DFT results

- Y3AgPd2Si2Ge in Amm2, #38: r2SCAN meta-GGA D(E) averaged from about 0.2 eV below to about 0.2 eV above E_F 0.512 states/eV per atom
- Ga2Al6N4Sb3As in Cm, +3% uniaxial strain along [010]: PET-OMAD-S (machine-learned potential) total energy per atom referenced to zero strain 6.659 meV/atom, uniaxial stress σ (positive in tension) 3.534 GPa
- W3Si2 in P4/mbm, #127: PET-OMat-S (machine-learned potential) C44 128.4 GPa, ν_H 0.362, longitudinal sound velocity v_l (polycrystalline) 4.858 km s⁻¹, aggregate shear-wave velocity V_S 2.260 km s⁻¹, Debye temperature (elastic) 310.2 K
- PbZn2SnS4 in Pmmm: HSE06 hybrid DFT (remark: doubtful: it includes the strain energy of another functional's geometry) E_form -0.4 eV atom⁻¹
- TiTaIrNi5 in Pmm2, #25: SCAN (remark: doubtful: the average over energy may be far from the value at the Fermi level itself, and can even change the other way) D(E) averaged from about 0.2 eV below to about 0.2 eV above E_F 0.294 states/eV per atom
- MgY3Sn2 in P4/mmm, #123: DFT (PBEsol) (remark: without LO-TO splitting) maximum zone-center phonon frequency (no LO-TO splitting) 232 cm-1
- Pd6CoAl2 in Fmmm, #69: HSE12 (remark: not the ground state) net spin moment 0.3 μB/atom
- Cs2AlGaC4O12 in P-1, +2% uniaxial strain along [100]: DFT (PBEsol) V/N 13 Å3/atom